First-principles data

## CNTa2Ti2 (space group Cmmm, no. 65), superlattice with a 1 + 1 repeat
DFT-PBE results
average distance between C and its 6 nearest neighbours: 2.118 Å

## C2Hf3N2Zr (space group Pm, no. 6)
DFT-PBEsol results
average distance between C and its 6 nearest neighbours: 2.276 Å

## CNNbZr (space group Pmm2, no. 25), superlattice with a 4 + 4 repeat
DFT-PBE results
average distance between C and its 6 nearest neighbours: 2.274 Å